Q: What does DFT-r2SCAN give for a Sr3Cu2Ga3(001) slab in C2/m, #12?
A: The r2SCAN E_ads(H2O, molecular) is -0.85 eV.

Task: estimate the DFT-r2SCAN result for a BaInBi(101) slab in Pnma, #62.
Answer: r2SCAN E_ads(H2O, molecular) -0.76 eV

Task: estimate the DFT-r2SCAN result for a Zr4AlN2(0001) slab in P6_3/mmc, #194.
Answer: r2SCAN E_ads(H2O, molecular) -0.77 eV

Task: estimate the DFT-r2SCAN result for an alpha-Ti(11-20) slab in P6_3/mmc, #194.
Answer: r2SCAN E_ads(H2O, molecular) -0.97 eV

Task: estimate the DFT-r2SCAN result for a Ta6Nb3Te2S3(001) slab in P2_1/m, #11.
Answer: r2SCAN E_ads(H2O, molecular) -0.72 eV

Task: estimate the DFT-r2SCAN result for the (010) surface of TiMnB3 in Cmcm.
Answer: r2SCAN E_ads(H2O, molecular) -0.50 eV

Q: What does DFT-r2SCAN give for a Mo2CoB2(112) slab in Immm, #71?
A: The r2SCAN E_ads(H2O, molecular) is -0.83 eV.

Task: estimate the DFT-r2SCAN result for a MgZr6N(12-1) slab in P-1, #2.
Answer: r2SCAN E_ads(H2O, molecular) -0.94 eV